Simulation summary

Within HSE06 hybrid DFT, interstitial Cu in amorphous Al3O3N (mean over sites) (remark: this method missed its lab check in oxides; a learned potential made the glass) is found to have a vertical level above valence band (charge +2 to +1) of 2.47 eV, a vertical level below conduction band (charge +2 to +1) of 2.08 eV, a vertical level above valence band (charge 0 to +1) of 2.07 eV, a vertical level below conduction band (charge 0 to +1) of 2.51 eV, a vertical level above valence band (charge 0 to -1) of 4.56 eV and a vertical level below conduction band (charge 0 to -1) of 0.00 eV.